Hf3ZrSi8 in Cm | WC (remark: doubtful: it includes the strain energy of another functional's geometry) | excess enthalpy over a mechanical mixture of Cmcm HfSi2 and Cmcm ZrSi2: -0.663 meV per atom